{"formula": "amorphous InGaZnO4 of low density (5.53 g/cm³)", "case": "Ga atom (bonded to 4 O; 2.90 Å from the defect) at an O vacancy (charge 0; the missing O was bonded to 2 Ga and 2 Zn; nearest metals Ga at 1.2 Å, Zn at 1.8 Å, Zn at 1.9 Å, Ga at 2.6 Å and Ga at 2.9 Å)", "xc": "HSE06 on r2SCAN geometries", "remark": "such values missed their lab check; a learned potential made the glass", "⁷¹Ga NMR quadrupolar coupling parameter C_Q [MHz]": -21.8}